Bi3Sb5O4S8 (Imm2, #44); HSE06+D3(BJ) (remark: doubtful: it includes the strain energy of another functional's geometry); mixing energy relative to Bi2OS2 and Sb2OS2 in the P4/nmm structure -12.45 meV atom⁻¹